SrTeSe2 (space group Pm)
functional: r2SCAN+rVV10
average Bader volume of Sr: 19.9 Å3
average Bader volume of Te: 33.1 Å3
average Bader volume of Se: 35.0 Å3

francium gadolinium manganese selenide (FrGdMnSe₃) (space group Cmcm)
functional: r2SCAN+rVV10
formation energy from the elements: -1.65 eV/atom